Formula	Space group	System	observed	Functional	Remark	Result
HfNb3N4	Imm2	-	-	PET-OMat-S (machine-learned potential)	-	volume 11 A^3/atom
HfSnO4 (hafnium tin oxide)	#65	-	-	DFT (LDA)	-	theoretical widest band gap in the vicinity of the Fermi level 2.102 eV; theoretical energy gap between occupied and unoccupied states 2.102 eV
Na3LiNb4N8	R-3m	-	-	DFT-PBEsol	doubtful: the cell and its end members may not have kept one structure	energy of mixing ΔE_mix (reference states: NaNbN2 and LiNbN2, both in space group R-3m) 16.36 meV/atom
MgZn7O8 (magnesium zinc oxide)	#38	neutral Mg_{Zn} defect (site 3 of 4), 32-atom cell, from the pure elements	-	MACE-MPA-0 (machine-learned potential)	-	defect formation enthalpy ΔH_f -2.4 eV
sodium bismuth sulfide (NaBiS2)	#166	(11-20) surface, 6.0 Å film	-	MACE-MPA-0+D3(BJ) (machine-learned potential)	-	surface energy 0.8 J m-2
BST50 (BaSrTi2O6)	#225	-	-	MACE-MPA-0 (machine-learned potential)	doubtful: the cell and its end members may not have kept one structure	energy of mixing ΔE_mix (reference states: SrTiO3 and BaTiO3, both in space group I4/mcm) 6.664 meV/atom
CaCdBr4 (calcium cadmium bromide)	#12	two-dimensional crystal, 2 layers	-	PBE+D3(BJ)	-	VBM depth below vacuum 7.3 eV
CdI2-type MgBr2	P-3m1	Se substituting for Br, under -0.5% of biaxial strain in the (0001) plane, 1 in 18	undoped MgBr2 (P-3m1): band gap 8.2 eV	HSE06+D3(BJ)	-	theoretical widest band gap in the vicinity of the Fermi level 3.434 eV; theoretical energy gap between occupied and unoccupied states 1.698 eV; total spin magnetic moment of the cell 1 μB; highest spin magnetic moment among all atomic sites 0.495 μB
intermetallic Pt2Al3	-	slab cut parallel to the (10-10) plane, about 11 Å thick, with Ga for the outermost Al	-	DFT-PBE	-	DOS near E_F (about ±0.2 eV) 0.322 states/eV per atom
CuBiOTe	#129	(100) surface, 8.0 Å film	-	DFT-r2SCAN	doubtful: it includes the strain energy of another functional's geometry	surface energy 0.4 J m-2
HfZr3NbN5 (hafnium zirconium niobium nitride)	#8	-	-	LAK	-	DOS near E_F (about ±0.4 eV) 0.317 states/eV per atom
skutterudite iron triantimonide	-	Ag_{Fe} defect, 1 in 8	-	DFT-PBEsol	doubtful	DOS near E_F (about ±0.4 eV) 0.597 states/eV per atom; spin polarization around the Fermi energy -48.13 %; total spin magnetic moment of the cell 4.399 μB